First-principles data

Calculations on niobium dioxide fluoride (Imma, orthorhombic) with r2SCAN with independent particles and HSE06's gap yield a high-frequency dielectric constant ε_∞ in the independent-particle approximation of 4.55, a polarization anisotropy of the absorption onset of 1.19 eV, a photovoltaic efficiency limit for an absorber thickness of 500 nm of 4.2 % and an optical absorption coefficient α at 589 nm of 0.00 per μm. With an independent-particle absorption spectrum (r2SCAN, shifted to HSE06's gap), we obtain for Cu1 Sc1 Se3 Sr1 (Cmcm, orthorhombic) a high-frequency dielectric constant ε_∞ in the independent-particle approximation of 7.26, a long-wavelength birefringence in the independent-particle approximation of 0.151, a static refractive index in the independent-particle approximation of 2.69, a polarization anisotropy of the absorption onset of 0.72 eV and a computed blueshift of the optical absorption onset from the electronic band gap of 0.35 eV. Calculations on As4 Li2 Si1 Zn3 (I4̄2m, tetragonal) with r2SCAN with independent particles and r2SCAN's gap yield a high-frequency dielectric constant ε_∞ in the independent-particle approximation of 11.58 and a polarization anisotropy of the absorption onset of 0.17 eV. Calculations on AsSI (P21/c) with an independent-particle absorption spectrum (r2SCAN+D4, shifted to HSE06's gap) yield a high-frequency dielectric constant ε_∞ in the independent-particle approximation of 6.93, a long-wavelength birefringence in the independent-particle approximation of 0.472, a static refractive index in the independent-particle approximation of 2.63, an Abbe number V_d of 7.0 and a computed blueshift of the optical absorption onset from the electronic band gap of 0.15 eV.